1. Ge-on-Hf substitutional defect near the amorphous HfO2/amorphous SiO2 heterointerface, 7-coordinated site (all O) in amorphous HfO2, 0.1 Å away from interface 2: TASK (remark: one site in one model; includes a wider rearrangement of the stack; not converged with the cell's size; the same calculation in HSE06 missed its lab check) ε(0/-2) − E_VBM, a-HfO2 2.78 eV